Simulation summary

Compound & Space group & Case & Theory & Volume [Å³ per atom] \\
\hline
Zn5Se3Te2 & Imm2 & +1% uniaxial strain along [001] & GGA-PBEsol & 24 \\
BaZrTe$_{6}$ & Amm2, #38 & +3% biaxial strain in the (001) plane & PBE+D3(BJ) & 32 \\
Ta$_{3}$Ga & Pm$\bar{3}$n, #223 & - & BLYP & 18 \\
Al$_{3}$GaAs$_{4}$ & P$\bar{4}$3m, #215 & -2.25% biaxial strain in the (111) plane & MACE-MPA-0 (machine-learned potential) & 23 \\